Calculated properties

## hexagonal TlBiSeTe (space group P$\bar{6}$m2)
r2SCAN meta-GGA results
B$_0$: 36 GPa